DFT results

With HSE12, we obtain for InBa5 (P4/mmm) (under biaxial strain of -1.2% in the (100) plane) a computed band gap Eg of 0.0 eV.
Calculations on Al2AgSrSi (Imm2) with r2SCAN+D3(BJ)-ATM yield a N(E) within ~0.4 eV of EF of 0.213 states/eV per atom.
With GGA-PBEsol, we obtain for Be2Cd2S3Se (R3m) (-1.5% uniaxial strain parallel to [1-100]) a static relative permittivity of 9.
With SevenNet-0 (machine-learned potential), we obtain for gamma-Y2Si2O7 (P21/c) an E_f of -3.3 eV per atom.